monoclinic hafnium dioxide, Ca-F pair (Ca_Hf–F_O), charge -1, on the O site with 3 Hf at 2.04 to 2.14 Å, atom: Ca with 6 O at 2.19 to 2.38 Å and 1 F at 2.24 Å, part of the defect by r2SCAN meta-GGA -> ground-state partial charge on calcium from Bader analysis 1.57 e
molybdenum (Mo) (Im-3m, cubic), Ca diffusion by exchange with a vacancy, substitutional on the Mo site, paired with V_Mo by r2SCAN meta-GGA -> Bader atomic charge of calcium in the transition-state configuration 1.08 e, magnetic moment of Ca at the transition state 0 μ_B, V_rel (saddle point) 0.7 Å^3, shortest Ca–Mo separation in the transition-state geometry 2.78 Å
aluminium nitride (AlN), C-Ca pair (C_N–Ca_Al), charge 0, atom: Ca with 4 N at 2.20 to 2.89 Å and 1 C at 2.22 Å, part of the defect by r2SCAN meta-GGA -> ground-state partial charge on calcium from Bader analysis 1.38 e